Computed values

We ran RPBE//rev-vdW-DF2 on oxygen adatom on Si-terminated WSi₂(112) (tetragonal) bearing 12.1 preadsorbed oxygen atoms per square nanometre (A = 1.24 nm²) (remark: the same calculation in rev-vdW-DF2 missed its lab check on clean surfaces; the surface itself rearranges; the layer rearranges into a higher form than its reference, and a lower one may exist; may include a further rebuilding of the surface) and found that its formation energy ΔEf with respect to gaseous H₂O and H₂ is -0.59 eV and its change in adsorption energy relative to the clean surface (positive = weaker binding) is -0.04 eV. When an O vacancy near the SiO₂ interface on the polar faces of 4H-SiC (model 3) (5.3 Å into the amorphous SiO2 from interface 1, the Si face, (0001), of 4H-SiC against SiO2, at a site bonded to 2 Si, Fermi level at the VBM of 4H-SiC, against O2 molecules) is calculated with r2SCAN (remark: one site in one model; not checked against measurements), the formation energy, charge state +1 is 6.49 eV and the formation energy, charge state 0 is 6.02 eV. When SiCl on the (100) surface of rhodium is calculated with optB88-vdW//rev-vdW-DF2 (remark: the same calculation in rev-vdW-DF2 missed its lab check), the formation energy w.r.t. SiH₄(g) + HCl(g) + H₂(g) is -3.47 eV. We ran DD-PBE0 on one added water molecule, intact or split into two hydroxyls, in amorphous Ga-Zn oxide (Ga:Zn = 5:1) (at a site beside a void where it rests at charge 0 as a whole molecule, with O bonded to Ga at 1.96 Å, Fermi level at the conduction band minimum, against water vapour) (remark: a learned potential made the glass; not checked against measurements, and a related check on crystals missed; without dispersion; one site in one model) and found that its formation energy of the defect in the 0 charge state is -1.19 eV. We ran optB88-vdW//rev-vdW-DF2 on Ti(cyclo[CCHCHCHCH])Cp adsorbed on Si/Ti-terminated C54-TiSi2(131) (axes a < b < c) (remark: the same calculation in rev-vdW-DF2 missed its lab check; an adsorbate's ring lies on the surface, and has nearly left its metal) and found that its E_form (ref. Ti(s), CH₄(g), H₂(g)) is 7.60 eV. We ran r2SCAN on As vacancy close to the GaAs(110)/HfO₂ interface (3.1 Å into the GaAs from interface 1, the upper (110) face of GaAs against HfO2, at a site bonded to 4 Ga, Fermi level at the VBM of GaAs, against grey As) (remark: one site in one model; the defect moves or rebonds away from this site; not checked against measurements) and found that its formation energy, charge state +1 is 1.94 eV, its formation energy, charge state 0 is 2.46 eV, its formation energy, charge state -1 is 2.64 eV and its formation energy, charge state -2 is 3.74 eV. When the CH₂ adsorbate on the Ru(0001) slab with a pre-existing adlayer of 1.9 Cp rings/nm² (A = 1.59 nm²) is calculated with rev-vdW-DF2 (remark: this method missed its lab check on clean surfaces), the formation energy ΔEf with respect to gaseous CH₄ and H₂ is 0.50 eV. When atomic H adsorbed on Al/Ni-terminated NiAl(110) precovered with 2.4 dmap per nm² (1.64 nm² cell, dmap: 1-dimethylamino-2-propoxide) is calculated with r²SCAN+rVV10//rev-vdW-DF2 (remark: the same calculation in rev-vdW-DF2 missed its lab check on clean surfaces; the layer rearranges into a lower form than its reference), the formation energy relative to H₂(g) is -0.47 eV. We ran r²SCAN+rVV10//rev-vdW-DF2 on Ir* on Ir(211) in the presence of 3.7 preadsorbed O* per nm² (A = 1.09 nm²) (remark: the same calculation in rev-vdW-DF2 missed its lab check on clean surfaces) and found that its ΔE_form vs. Ir(s) is 0.66 eV and its change in adsorption energy relative to the clean surface (positive = weaker binding) is 0.15 eV. When a Si vacancy near the interface in a HfO₂/SiO₂/Si(110) stack (0.8 Å into the Si from interface 1, the upper (110) face of Si against SiO2, at a site bonded to 1 O + 3 Si, Fermi level at the VBM of Si, against Si) is calculated with HSE06 (remark: one site in one model; not checked against measurements), the formation energy, charge state +2 is 2.29 eV. When SiHF₂/HfSi(210) (Si termination, lattice parameters b < c < a) is calculated with rev-vdW-DF2 (remark: this method missed its lab check), the formation energy w.r.t. HF(g) + SiH₄(g) + H₂(g) is -3.31 eV. We ran r²SCAN+rVV10//rev-vdW-DF2 on Ni(CH2CHCH2)Cp adsorbed on Ni/Si-terminated NiSi(111) precovered with 1.7 CH2CHCH2 per nm² (1.16 nm² cell) (remark: the same calculation in rev-vdW-DF2 missed its lab check on clean surfaces) and found that its formation energy w.r.t. Ni(CH2CHCH2)(C5H5)(g) is -2.03 eV. We ran r2SCAN on an O vacancy near the interface of amorphous La2O3 on amorphous SiO2 (6.1 Å into the amorphous La2O3 from interface 1, at a site bonded to 4 La, Fermi level at the VBM of amorphous La2O3, against O2 molecules) (remark: one site in one model; a lower electronic state wasn't relaxed; includes a wider rearrangement of the stack; not checked against measurements) and found that its formation energy, charge state 0 is 6.15 eV. We ran HISS on a Si vacancy near the interface of SiO2 on Si0.75Ge0.25(110) strained to Si (8.7 Å into the Si0.75Ge0.25 from interface 1, at a site bonded to 3 Ge + 1 Si, Fermi level at the VBM of Si0.75Ge0.25, against Si) (remark: one site in one model; not checked against measurements) and found that its formation energy, charge state +2 is 4.01 eV, its formation energy, charge state 0 is 3.90 eV, its formation energy, charge state -1 is 4.69 eV, its formation energy, charge state -2 is 5.88 eV and its formation energy, charge state -3 is 7.32 eV. We ran rev-vdW-DF2 on SiH₂CH₃* on Co–Si-terminated CoSi(100) with 1.9 preadsorbed Cp groups per nm² (A = 1.56 nm²) (remark: this method missed its lab check on clean surfaces) and found that its formation energy w.r.t. CH₄(g) + SiH₄(g) + H₂(g) is -1.07 eV. When CH₃CCHC(CH₃)O adsorbed on the Al/Ru termination of RuAl(110) is calculated with rev-vdW-DF2 (remark: this method missed its lab check), the formation energy w.r.t. CH₄(g) + H₂O(g) + H₂(g) is 3.63 eV. When O interstitial in amorphous In-Zn-O (In:Zn = 1:1) (at a site where it sits at charge 0 as a peroxide ion, one O bonded to Zn at 1.96 and 2.09 Å, the other O to Zn at 2.06 Å and In at 2.13 Å, EF at the CBM, referenced to ½O₂) is calculated with HISS (remark: a learned potential made the glass; not checked against measurements, and a related check on crystals missed; one site in one model), the formation energy of the defect in the 0 charge state is 0.75 eV and the formation energy of the defect in the -2 charge state is -1.14 eV. When the Ni(CH₃N(CH₂)CH₂CH₂N(CH₃)CH₃)Cl₂ adsorbate on the Al-terminated Ni₂Al₃(101̄1) slab is calculated with RPBE//rev-vdW-DF2 (remark: the same calculation in rev-vdW-DF2 missed its lab check), the formation energy relative to Ni(s), CH₄(g), NH₃(g), HCl(g) and H₂(g) is 3.94 eV. When interstitial oxygen in amorphous indium gallium zinc oxide (In:Ga:Zn = 1:3:2) (at a site where it rests at charge 0 as a peroxide ion, with O bonded to Ga at 1.88 Å, Zn at 2.05 Å, and O bonded to Zn at 2.13 Å, In at 2.21 Å, Fermi level at the conduction band minimum, against ½O2) is calculated with r2SCAN (remark: a learned potential made the glass; not checked against measurements, and a related check on crystals missed; one site in one model; includes a lasting rearrangement of the glass), the formation energy of the defect in the 0 charge state is 0.66 eV and the formation energy of the defect in the -2 charge state is -1.17 eV. When BH₂ on N(CH₃)₂-precovered Mo(110) (4.5 N(CH₃)₂/nm²) (A = 1.12 nm²) is calculated with optB88-vdW//rev-vdW-DF2 (remark: the same calculation in rev-vdW-DF2 missed its lab check on clean surfaces; the layer rearranges into a higher form than its reference, and a lower one may exist), the formation energy ΔEf with respect to gaseous BH₃ and H₂ is -1.69 eV and the change in adsorption energy relative to the clean surface (positive = weaker binding) is 0.62 eV.